{"compound": "Zn2Ti3N", "space_group": "#213", "method": "PET-MAD-S 1.6 (machine-learned potential)", "energy of formation [eV per atom]": -0.85}
{"compound": "Ga4Al2P3Sb3", "space_group": "Pm", "system": "Zn substituting for Ga (next to 1 P and 3 Sb), 1 in 8", "method": "PET-MAD-S 1.6 (machine-learned potential)", "substitution energy [eV]": 0.36}
{"compound": "AlB2P3", "space_group": "#25", "system": "neutral aluminum vacancy, vs. pure elements, 48 atoms/cell", "method": "PET-OMAD-S (machine-learned potential)", "defect formation energy [eV]": 1.88}
{"compound": "BaPdCl4", "space_group": "Pbcn", "system": "Ag substituting for Pd, 1 in 4", "method": "DFT (LDA)", "calculated widest gap near the Fermi level [eV]": 2.058, "calculated gap between filled and empty levels [eV]": 0.261}
{"compound": "NiCoRu", "space_group": "#107", "method": "DFT-r2SCAN", "density of states within about 0.4 eV of the Fermi level [states/eV per atom]": 1.125, "spin polarisation near the Fermi level [%]": -18.82, "largest spin moment on one atom [μB]": 2.009}
{"compound": "Ti6ZnBi", "space_group": "Pm-3", "system": "Mg substituting for Bi, 1 in 4", "method": "DFT-HSE06", "substitution energy [eV]": 1.69}
{"compound": "Sn2Au2CuAg(1 1 0)", "space_group": "#67", "system": "slab thickness = 8.0 Å", "method": "HISS", "remark": "doubtful: it includes the strain energy of another functional's geometry", "surface energy [J/m²]": 0.63}
{"compound": "SnSe5", "space_group": "#12", "system": "silicon-for-tin substitution, 1/6 substitution", "method": "vdW-DF2", "remark": "doubtful: it includes the strain energy of another functional's geometry", "substitution energy [eV]": 0.25}
{"compound": "Ge5Si7", "space_group": "Pmm2", "system": "Sn substituting for Ge (site 4 of 5), 20% Sn", "method": "GFN1-xTB (tight binding)", "calculated gap between filled and empty levels [eV]": 0.000}
{"compound": "AlGaSSe2", "space_group": "#9", "method": "HSE12s+SOC", "calculated band gap [eV]": 3.27}
{"compound": "B2 InRh", "method": "optB88-vdW", "density of states within about 0.4 eV of the Fermi level [states/eV per atom]": 0.526}
{"compound": "Pd3Co(1 0 0)", "space_group": "#139", "system": "slab thickness = 7.6 Å", "method": "DFT-HSE06", "net moment [μB per atom]": 0.80}
{"compound": "Mo4W5Ta", "space_group": "#123", "system": "neutral tungsten vacancy (site 2 of 3), periodic cell with 40 atoms", "method": "DFT-r2SCAN", "mean outward shift of the defect site's first shell of neighbours [Å]": -0.040, "largest shift of a host atom [Å]": 0.058}
{"compound": "MoOCl4", "space_group": "#79", "system": "fluorine-for-oxygen substitution, 1/4 substitution", "method": "r2SCAN+rVV10", "net spin moment of the cell [μB]": 1, "largest spin moment on one atom [μB]": 0.348}
{"compound": "RbC2O2", "space_group": "#2", "system": "silicon-for-carbon substitution, 1/12 substitution", "method": "DFT-HSE06", "calculated widest gap near the Fermi level [eV]": 3.858, "calculated gap between filled and empty levels [eV]": 3.858}
{"compound": "orthorhombic YLaO3", "method": "mBJ", "calculated widest gap near the Fermi level [eV]": 4.692, "calculated gap between filled and empty levels [eV]": 4.692}